DFT results

An In atom (bonded to 5 O at 2.05 to 2.37 Å) in amorphous In-Ga-Zn oxide (In:Ga:Zn = 2:2:1) (defect-free, quenched sample 2) was studied in r2SCAN with semicore states (remark: such values missed their lab check, which had only other elements; a learned potential made the glass), where its ¹¹⁵In C_Q equals 310 MHz.

An In atom (bonded to 5 O; 3.80 Å from the defect) at interstitial H (charge -1; as a hydroxyl; nearest metals Zn at 2.4 Å, Zn at 2.4 Å, Ga at 2.5 Å, Zn at 2.6 Å and Ga at 2.8 Å) in In-Ga-Zn oxide (amorphous, 4:2:3 metal atomic ratio) was studied in r2SCAN meta-GGA (remark: such values missed their lab check, which had only other elements; a learned potential made the glass; it may ionize in a larger cell; metals trap two of the electrons, and in HSE06 such forms are almost never as stable as charge +1), where its ¹¹⁵In C_Q equals 86 MHz and its electric-field-gradient (EFG) asymmetry η equals 0.65.

Within LAK on r2SCAN geometries, an In atom (bonded to 5 O at 2.07 to 2.23 Å) in a-InGaZnO4 at a low density of 5.53 g/cm³ (pristine structure from quench run 4) (remark: such values missed their lab check, which had only other elements; a learned potential made the glass) is found to have a ¹¹⁵In C_Q of 124 MHz.

An In atom (bonded to 6 O; 3.85 Å from the defect) at interstitial H (charge -1; as H on metal; nearest metals In at 1.9 Å, In at 1.9 Å, In at 2.5 Å, In at 2.8 Å and Zn at 3.3 Å) in amorphous In-Ga-Zn oxide (In:Ga:Zn = 5:1:3) was studied in HSE06 on r2SCAN geometries (remark: such values missed their lab check, which had only other elements; a learned potential made the glass; usually not the lowest form at this charge), where its ¹¹⁵In C_Q equals -173 MHz.

Within r2SCAN with semicore states, an In atom (bonded to 6 O at 2.04 to 2.38 Å) in In-Ga-Zn oxide (amorphous, 1:1:2 metal atomic ratio) (pristine structure from quench run 1) (remark: such values missed their lab check, which had only other elements; a learned potential made the glass; the sign means little, as η is near 1) is found to have a ¹¹⁵In C_Q of 247 MHz.

An In atom (with a share of the trapped electrons; neighbours O at 2.24, 2.32, 2.48 and 2.54 Å; H at 2.06 Å; nearest metal In at 2.82 Å; 2.06 Å from the defect) at an O vacancy holding one H (charge -1; as H on metal; the missing O was bonded to 1 In and 2 Zn; nearest metals Zn at 1.8 Å, Zn at 2.0 Å, In at 2.2 Å, In at 3.2 Å and Zn at 3.3 Å) in amorphous In-Zn oxide (In:Zn = 1:2) was studied in LAK on r2SCAN geometries (remark: such values missed their lab check, which had only other elements; a learned potential made the glass; it may ionize in a larger cell; metals trap two of the electrons, and in HSE06 such forms are almost never as stable as charge +1), where its ¹¹⁵In C_Q equals -275 MHz and its electric-field-gradient (EFG) asymmetry η equals 0.73.

An In atom (bonded to 5 O; 4.00 Å from the defect) at an O vacancy holding one H (charge -1; as H on metal; the missing O was bonded to 1 In, 1 Ga and 1 Zn; nearest metals Ga at 1.8 Å, Zn at 2.1 Å, In at 2.7 Å, In at 3.0 Å and Zn at 3.0 Å) in In-Ga-Zn oxide (amorphous, 5:1:6 metal atomic ratio) was studied in LAK on r2SCAN geometries (remark: such values missed their lab check, which had only other elements; a learned potential made the glass; it may ionize in a larger cell; metals trap two of the electrons, and in HSE06 such forms are almost never as stable as charge +1; includes a lasting rearrangement of the glass), where its ¹¹⁵In C_Q equals 297 MHz.

An In atom (bonded to 5 O and 1 H; to 6 O without the defect; 1.93 Å from the defect) at an O vacancy holding two H (charge 0; as two H on metals; the missing O was bonded to 2 In, 1 Ga and 1 Zn; nearest metals Ga at 2.2 Å, Zn at 2.2 Å, In at 2.2 Å, In at 2.3 Å and In at 3.6 Å) in In-Ga-Zn oxide (amorphous, 10:1:1 metal atomic ratio) was studied in LAK on r2SCAN geometries (remark: such values missed their lab check, which had only other elements; a learned potential made the glass), where its ¹¹⁵In C_Q equals -137 MHz.

An In atom (bonded to 6 O at 2.09 to 2.30 Å) in non-crystalline In-Ga oxide of metal composition In:Ga = 3:1 (pristine structure from quench run 3) was studied in r2SCAN with semicore states (remark: such values missed their lab check, which had only other elements; a learned potential made the glass), where its ¹¹⁵In C_Q equals 171 MHz.

An In atom (bonded to 5 O; to 4 O without the defect; 3.86 Å from the defect) at interstitial H (charge -1; as H on metal; nearest metals In at 1.8 Å, In at 2.3 Å, Zn at 2.4 Å, Zn at 3.0 Å and Zn at 3.1 Å) in amorphous In-Ga-Zn oxide (In:Ga:Zn = 2:1:1) was studied in LAK on r2SCAN geometries (remark: such values missed their lab check, which had only other elements; a learned potential made the glass; usually not the lowest form at this charge), where its ¹¹⁵In C_Q equals 240 MHz.

An In atom (bonded to 7 O; to 6 O without the defect; 3.69 Å from the defect) at interstitial H (charge -1; as H on metal; nearest metals In at 1.9 Å, In at 1.9 Å, In at 3.0 Å, In at 3.1 Å and In at 3.4 Å) in non-crystalline In-Zn oxide of metal composition In:Zn = 2:1 was studied in HSE06 on r2SCAN geometries (remark: such values missed their lab check, which had only other elements; a learned potential made the glass; the structure isn't a minimum in HSE06; usually not the lowest form at this charge), where its ¹¹⁵In C_Q equals -210 MHz.

An In atom (bonded to 5 O; to 6 O without the defect; 2.61 Å from the defect) at an O vacancy holding one H (charge +1; as H on metal; the missing O was bonded to 2 In and 2 Zn; nearest metals Zn at 1.8 Å, Zn at 2.3 Å, In at 2.5 Å, In at 2.6 Å and Zn at 2.8 Å) in non-crystalline In-Zn oxide of metal composition In:Zn = 1:3 was studied in r2SCAN meta-GGA (remark: such values missed their lab check, which had only other elements; a learned potential made the glass), where its ¹¹⁵In C_Q equals 346 MHz and its electric-field-gradient (EFG) asymmetry η equals 0.12.

An In atom (with a share of the trapped electrons; neighbours O at 2.08, 2.12 and 2.22 Å; nearest metal In at 2.79 Å; 1.71 Å from the defect) at an O vacancy (charge 0; the missing O was bonded to 3 In and 1 Ga; nearest metals In at 1.7 Å, In at 2.0 Å, Ga at 2.2 Å, In at 2.7 Å and Ga at 3.3 Å) in non-crystalline In-Ga oxide of metal composition In:Ga = 2:1 was studied in LAK on r2SCAN geometries (remark: such values missed their lab check, which had only other elements; a learned potential made the glass; includes a lasting rearrangement of the glass; the sign means little, as η is near 1), where its ¹¹⁵In C_Q equals 305 MHz and its electric-field-gradient (EFG) asymmetry η equals 0.93.

Within HSE06 on r2SCAN geometries, an In atom (bonded to 6 O at 2.11 to 2.24 Å) in In-Ga-Zn oxide (amorphous, 4:1:1 metal atomic ratio) (pristine structure from quench run 1) (remark: such values missed their lab check, which had only other elements; a learned potential made the glass) is found to have a ¹¹⁵In C_Q of 132 MHz.

Within HSE06 on r2SCAN geometries, an In atom (bonded to 5 O at 2.09 to 2.31 Å) in amorphous In-Ga oxide (In:Ga = 1:1) (defect-free, quenched sample 2) (remark: such values missed their lab check, which had only other elements; a learned potential made the glass) is found to have a ¹¹⁵In C_Q of -236 MHz.

An In atom (bonded to 5 O; 2.69 Å from the defect) at an O vacancy (charge +2; the missing O was bonded to 2 In and 1 Ga; nearest metals Ga at 2.1 Å, In at 2.4 Å, In at 2.7 Å, Ga at 3.0 Å and Ga at 3.4 Å) in non-crystalline In-Ga oxide of metal composition In:Ga = 1:2 was studied in HSE06 on r2SCAN geometries (remark: such values missed their lab check, which had only other elements; a learned potential made the glass; the sign means little, as η is near 1), where its ¹¹⁵In C_Q equals 396 MHz.

An In atom (neighbours O at 2.01, 2.06, 2.16 and 2.22 Å; nearest metal Zn at 3.02 Å; 2.54 Å from the defect) at an O vacancy (charge +2; the missing O was bonded to 3 In; nearest metals In at 2.5 Å, In at 2.5 Å, In at 2.5 Å, In at 3.3 Å and Zn at 3.4 Å) in amorphous In-Ga-Zn oxide (In:Ga:Zn = 2:1:2) was studied in r2SCAN meta-GGA (remark: such values missed their lab check, which had only other elements; a learned potential made the glass; includes a lasting rearrangement of the glass), where its ¹¹⁵In C_Q equals 635 MHz and its electric-field-gradient (EFG) asymmetry η equals 0.59.

An In atom (bonded to 5 O at 2.04 to 2.22 Å) in glassy In2O3 (pristine structure from quench run 2) was studied in r2SCAN meta-GGA (remark: such values missed their lab check, which had only other elements; a learned potential made the glass), where its ¹¹⁵In C_Q equals -187 MHz and its electric-field-gradient (EFG) asymmetry η equals 0.79.

An In atom (bonded to 6 O and 1 H; to 6 O without the defect; 2.27 Å from the defect) at an O vacancy holding one H (charge +1; as H on metal; the missing O was bonded to 2 In and 2 Ga; nearest metals In at 2.0 Å, Ga at 2.3 Å, In at 2.3 Å, Ga at 2.4 Å and In at 2.9 Å) in In-Ga-Zn oxide (amorphous, 3:2:1 metal atomic ratio) was studied in HSE06 on r2SCAN geometries (remark: such values missed their lab check, which had only other elements; a learned potential made the glass), where its ¹¹⁵In C_Q equals 173 MHz.

Within LAK on r2SCAN geometries, an In atom (bonded to 5 O and 1 H; to 6 O without the defect; 2.15 Å from the defect) at an O vacancy holding one H (charge -1; as H on metal; the missing O was bonded to 2 In and 1 Ga; nearest metals Ga at 1.9 Å, In at 2.2 Å, In at 2.5 Å, In at 3.5 Å and In at 3.7 Å) in In-Ga-Zn oxide (amorphous, 3:1:1 metal atomic ratio) (remark: such values missed their lab check, which had only other elements; a learned potential made the glass; it may ionize in a larger cell; metals trap two of the electrons, and in HSE06 such forms are almost never as stable as charge +1) is found to have a ¹¹⁵In C_Q of 251 MHz.

Within HSE06 on r2SCAN geometries, an In atom (bonded to 6 O; 3.11 Å from the defect) at interstitial H (charge -1; as H on metal; nearest metals In at 1.8 Å, In at 2.6 Å, In at 2.7 Å, In at 3.0 Å and In at 3.1 Å) in amorphous In-Zn oxide (In:Zn = 5:1) (remark: such values missed their lab check, which had only other elements; a learned potential made the glass; usually not the lowest form at this charge) is found to have a ¹¹⁵In C_Q of 245 MHz.

An In atom (bonded to 6 O; 3.76 Å from the defect) at interstitial H (charge -1; as a hydroxyl; nearest metals In at 2.5 Å, Zn at 2.7 Å, Zn at 2.7 Å, Zn at 2.7 Å and Zn at 2.7 Å) in amorphous In-Ga-Zn oxide (In:Ga:Zn = 1:1:4) was studied in HSE06 on r2SCAN geometries (remark: such values missed their lab check, which had only other elements; a learned potential made the glass; metals trap two of the electrons, and in HSE06 such forms are almost never as stable as charge +1; includes a lasting rearrangement of the glass), where its ¹¹⁵In C_Q equals 112 MHz.

Within r2SCAN meta-GGA, an In atom (bonded to 5 O and 1 H; to 6 O without the defect; 2.24 Å from the defect) at interstitial H (charge -1; as H on metal; nearest metals Ga at 1.6 Å, In at 2.2 Å, Zn at 3.2 Å, Zn at 3.3 Å and Zn at 3.3 Å) in amorphous In-Ga-Zn oxide (In:Ga:Zn = 3:1:2) (remark: such values missed their lab check, which had only other elements; a learned potential made the glass; usually not the lowest form at this charge) is found to have a ¹¹⁵In C_Q of -236 MHz and an electric-field-gradient (EFG) asymmetry η of 0.78.

Within HSE06 on r2SCAN geometries, an In atom (bonded to 5 O; 3.90 Å from the defect) at interstitial H (charge -1; as H on metal; nearest metals In at 1.7 Å, Zn at 1.9 Å, Ga at 2.3 Å, Ga at 2.9 Å and In at 3.3 Å) in In-Ga-Zn oxide (amorphous, 1:3:2 metal atomic ratio) (remark: such values missed their lab check, which had only other elements; a learned potential made the glass; usually not the lowest form at this charge; the sign means little, as η is near 1) is found to have a ¹¹⁵In C_Q of -210 MHz.